DFT results

r2SCAN+rVV10//rev-vdW-DF2 run on the reaction Ru(acac)2(CO)2* → Ru(CH3C(O)CHC(CH2)O)(acac)(CO)2* + H* on Ru(0001), acac: acetylacetonate (remark: the same calculation in rev-vdW-DF2 missed its lab check) finished: forward barrier E_a,fwd, referenced to the adsorbed reactant = 0.05 eV, E_TS − E(gas-phase reactant) = -3.65 eV
rev-vdW-DF2 run on cyclo[CH₂CHCHCHCH₂CHCHCH]* → cyclo[CCHCH₂CHCHCHCH₂CH]* + H* on Rh(111) (remark: this method missed its lab check) finished: forward barrier E_a,fwd, referenced to the adsorbed reactant = 0.55 eV